zinc-blende gallium arsenide, Mn_i defect, net charge: +2, unpaired electrons: 5, free-carrier scattering omitted by PBEsol (partly with r2SCAN force constants) + T-matrix and Boltzmann transport (remark: the same calculation in r2SCAN missed its lab check on dopants that give free carriers; the defect's scattering is probably a little low; leaves out scattering by the defect's spin or reorientation) => κ_ph (T = 300 K, n_def = 1 × 10¹⁷ cm⁻³) 35.9 W/(m·K), κ_L at room temperature with 1 × 10¹⁸ defects/cm³ 35.8 W/(m·K), phonon contribution to the thermal conductivity at room temperature with 1 × 10¹⁹ defects per cm³ 34.3 W/(m·K), κ_L at room temperature with 1 × 10²⁰ defects/cm³ 26.3 W/(m·K), κ_L at room temperature with 1 × 10²¹ defects/cm³ 12.9 W/(m·K)
GaP (F-43m) with Mg on 6.25% of the Ga sites (1.5×10²¹ cm⁻³), periodic array of neutral dopants, at the undoped r2SCAN lattice, no spin-orbit coupling by r²SCAN (remark: not checked against measurements) => Fermi level position below the VBM in a rigid-band model of the undoped host with the same number of holes 0.335 eV, density of states at the Fermi energy for a rigid-band model of the pristine host with equal hole density 7.3e+21 per eV per cm³
ZrSiO4 (space group I41/amd), P on Si's site next to a vacancy of Si, charge 0, Cs symmetry, atom: the defect's P, with 4 O as neighbours by r²SCAN => Einstein wavenumber ν̃_E in the stiffest direction with the remaining atoms held fixed 794 cm^-1, middle principal Einstein frequency of the atom with the rest of the lattice held fixed 727 cm^-1, lowest vibrational wavenumber from the single-atom partial Hessian (all other atoms frozen) 682 cm^-1
a shorted capacitor of wurtzite Al0.86B0.14N (0001) between V-ended VN(111) electrodes, 8 cation planes thick, ordered alloy with zigzag chains of the rarer cation, rock-salt VN strained to fit the film, single domain by r2SCAN+rVV10 (remark: not checked against measurements; an interface reacted; sensitive to spin) => electric displacement at the centre of the film 140.2 μC/cm2
H loss from adsorbed SiH2I2 to give SiHI2* and H* on the Ni/Si termination of NiSi(111) after preadsorption of 5.2 I atoms nm⁻², surface cell area 1.16 nm² by rev-vdW-DF2 (remark: this method missed its lab check on clean surfaces' barriers; the layer rearranges into a higher form than its reference, and a lower one may exist) => E_TS − E(gas-phase reactant) 0.30 eV
amorphous oxide with a metal composition of In:Ga:Zn = 1:2:1, O atom (bonded to 3 Ga; 3.68 Å from the defect) at an O vacancy with one H 3.9 Å away (charge -1; as H on metal; the missing O was bonded to 1 In, 2 Ga and 1 Zn; the metals nearest to the vacant site are Ga at 1.8 Å, In at 2.0 Å, In at 2.2 Å, Zn at 2.5 Å and In at 3.2 Å) by r²SCAN (remark: such values missed their lab check; a learned potential made the glass; the structure isn't a minimum in HSE06; metals trap two of the electrons, and in HSE06 such forms are almost never as stable as charge +1) => ¹⁷O quadrupolar coupling constant C_Q 5.34 MHz, asymmetry parameter of the nuclear quadrupole interaction 0.81
quartz (silica) (space group P3221), V_Si–S_O center, most favourable atomic arrangement for each defect charge by HSE06 (remark: depends on the cell's size; energies and stresses disagree on it; not checked against measurements) => pressure coefficient of ε(0/-2) − E_V 60 meV/GPa, rate of change with pressure of E_C − E_T for the (0/-2) level 45 meV/GPa
Mg on Ga's site with added H near the interface of Al2O3 on GaN(0001), 3.5 Å inside GaN from interface 1, Al2O3/GaN on the (0001) Ga face by HSE06 (remark: one site in one model; its depth differs with its charge) => net spin magnetic moment in charge state 0 0.00 μB
isolated Pt(ads) on biaxially strained Cu(110) (ε = −3%, compressive) by transition-state theory on r2SCAN+rVV10 (remark: not checked against measurements; the adatom is metastable, as it's lower once it enters or rearranges the surface) => jump rate per path in the next-easiest direction after the easiest at 25 °C 6.1e-23 s⁻¹, jump rate per path in the next-easiest direction after the easiest at 100 °C 5.5e-16 s⁻¹, jump rate per path in the next-easiest direction after the easiest at 250 °C 4.7e-08 s⁻¹, jump rate per path in the next-easiest direction after the easiest at 400 °C 0.0012 s⁻¹
clean Al(111), band of the umbrella of CH3 bonded to N (2 modes per cell) at the reacting site after the step SiMe3(NMe2) → SiMe3* + NMe2*, cell area 1.1 nm² by r2SCAN+rVV10 (remark: such values missed their lab check in r2SCAN+rVV10; the product may have lower forms) => intensity-weighted mean harmonic frequency 1438 cm^-1, ω_harm (D in place of H) 1098 cm^-1
surface step RuF5* + Al* → RuF4* + AlF* on an Ru(0001) slab carrying 13.8 preadsorbed Al atoms per nm², surface cell area 1.02 nm² by r2SCAN+rVV10//rev-vdW-DF2 (remark: the same calculation in rev-vdW-DF2 missed its lab check on clean surfaces' barriers; an adsorbed state may be short-lived; it may split as it lands; the surface itself rearranges; the barrier may be too high, as the path starts above the reactants' lowest state; further bonds break past the saddle) => activation energy relative to the separately adsorbed reactants 2.10 eV
amorphous oxide with a metal composition of In:Ga:Zn = 1:1:4, Zn atom (bonded to 4 O at 1.95 to 1.96 Å), pristine, quenched model 5 by HSE06 on r2SCAN geometries (remark: such values missed their lab check; a learned potential made the glass) => QCC C_Q for Zn-67 -13.0 MHz
splitting of adsorbed SiH2Cl2 into adsorbed SiHCl2 and one hydrogen adatom on Si-terminated NiSi2(111) with silicon predeposited at an areal density of 15.6 atoms/nm², surface cell area 1.15 nm² by rev-vdW-DF2 => TS Si···H distance (bond cleavage) 1.66 Å, magnitude of the imaginary vibrational wavenumber at the saddle point, slab kept rigid 222 cm^-1, net QTAIM charge on the adsorbate in the transition state -0.34 e, zero-point vibrational energy correction to the forward reaction barrier -0.10 eV
SiI4 bound to the Si-terminated (210) face of HfSi (unit cell with b < c < a) by RPBE//rev-vdW-DF2 (remark: the same calculation in rev-vdW-DF2 missed its lab check; an adsorbate has partly split; a pose with a barely broken bond is lower; some starts fell apart, so it may be short-lived) => adsorption energy ΔE_ads (exothermic negative) -1.34 eV, formation energy w.r.t. HI(g) + SiH4(g) + H2(g) -3.66 eV
five-coordinate site of ScF3(100), reaction Sc* + 3 F* + 2 N2H4(g) → Sc vacancy + ScF3(N2H4)2(g) at a top Sc atom (originally bonded to 5 F), 1.62 nm² surface cell by ωB97M-V//r2SCAN+rVV10 (remark: not checked against measurements; includes a rearrangement of the surface; the vacancy's form may be peculiar to r2SCAN+rVV10) => overall reaction energy per removed atom 2.78 eV
initially bare Si(111), with adatoms and rest atoms (2×2), then modified (added H: 2.6 per nm²), recoil ejection of SiH from the surface, kick along the outward normal to the group SiH as a whole, which has 3 Si-Si bonds to the surface and whose Si lies 2.86 Å below the highest atom, 1.54 nm² cell at 0 K, one trajectory after a recoil of 8.937 eV by r2SCAN molecular dynamics => magnetic moment enclosed by the atom-centred spheres of the SiH at a simulation time of 107.41 fs 0.28 μB